{"formula": "Fe5Pt3", "sg": "I4/mmm", "case": "(112) surface", "xc": "r2SCAN meta-GGA", "surface energy [J/m2]": 2.12}
{"formula": "orthorhombic dimanganese boride", "sg": "Fddd", "case": "(011) face", "xc": "r2SCAN meta-GGA", "surface energy [J/m2]": 2.38}
{"formula": "orthorhombic vanadium monoxide (VO)", "sg": "Pbcm", "case": "(110) face", "xc": "r2SCAN meta-GGA", "surface energy [J/m2]": 1.70}
{"formula": "orthorhombic Bi₂Po₂Te", "sg": "Pnma", "case": "(201) face", "xc": "r2SCAN+rVV10", "surface energy [J/m2]": 0.29}
{"formula": "orthorhombic Be₂PN₃", "sg": "Cmc2₁", "case": "(010) face", "xc": "r2SCAN meta-GGA", "surface energy [J/m2]": 1.95}
{"formula": "tetragonal Ba₄TiTa₃O₁₂", "sg": "P4/mmm", "case": "(001) face", "xc": "GGA-PBEsol", "surface energy [J/m2]": 1.23}
{"formula": "tetragonal LiBaCuGeSe₄", "sg": "I-4", "case": "(100) face", "xc": "r2SCAN+rVV10", "surface energy [J/m2]": 0.45}
{"formula": "LaGaAl", "sg": "P63/mmc", "case": "(10-12) surface", "xc": "r2SCAN meta-GGA", "surface energy [J/m2]": 1.03}